Within r2SCAN+rVV10, the 121Sb Mössbauer spectrum of La4Sb2AsSe (P2/m) is found to have a site-averaged isomer shift δIS (rel. to InSb) of 1.11 mm/s.